r2SCAN meta-GGA gives a Ga atom (neighbours O at 1.89, 1.90, 2.00 and 2.13 Å; H at 1.64 Å; nearest metal Zn at 2.87 Å; 1.64 Å from the defect) at interstitial H (charge -1; as H on metal; nearest metals Ga at 1.6 Å, Zn at 1.8 Å, Zn at 2.5 Å, Ga at 2.6 Å and Zn at 2.7 Å) in InGaZnO$_{4}$ quenched into the amorphous state at 3 K ps⁻¹ (remark: such values missed their lab check; a learned potential made the glass; usually not the lowest form at this charge) a gallium-71 quadrupolar coupling C_Q of -9.3 MHz and a η (EFG) of 0.50.